Computed values

At the r2SCAN+rVV10 level, one N2 molecule in SiO2 in non-crystalline form (at rest in the lowest-energy site of one cell, centered 3.2 Å from the nearest atom of the pristine glass, shortest contact N–O 3.16 Å) (remark: a learned potential made the glass) shows a harmonic wavenumber of the guest with the glass held still (highest mode) of 2500 cm-1, a harmonic wavenumber of the guest with the glass held still (2nd highest mode) of 90 cm-1, a harmonic wavenumber of the guest with the glass held still (3rd highest mode) of 70 cm-1, a harmonic wavenumber of the guest with the glass held still (4th highest mode) of 60 cm-1 and a harmonic wavenumber of the guest with the glass held still (5th highest mode) of 30 cm-1.